{"compound": "bulk GaP (F-43m) in which 1.56% of the gallium sites are occupied by cadmium (impurity density 3.9×10²⁰ cm⁻³)", "system": "periodically repeated neutral dopants, lattice constants fixed at the undoped r2SCAN values, no SOC", "method": "LAK on r²SCAN geometries", "remark": "not checked against measurements", "shift of the valence band edge on doping (aligned at the host's cores) [eV]": 0.097, "spectral weight kept by the valence band edge [%]": 86, "share of the valence band edge on Cd [%]": 3.4, "shift of the conduction band edge on doping (aligned at the host's cores) [eV]": 0.031, "spectral weight kept by the conduction band edge [%]": 98, "share of the conduction band edge on Cd [%]": 0.4}